Calculated properties

With HSE06-D3(BJ) on r2SCAN+rVV10 geometries, we obtain for a bilayer of α-In2Se3-type In2S3 (fourfold side down) on α-In2Se3-type In2S3 (fourfold side up) midway between AcBbA BcCaB and AcBbA CaAbC stacking (under -2% biaxial strain, stacking listed bottom to top, anions in uppercase) (remark: not checked against measurements; a layer's own planes slip at some shifts, so it may keep its form only by symmetry; sensitive to the layer spacing, which this method didn't relax) an energy relative to AcBbA BcCaB stacking of 24.78 meV per unit cell.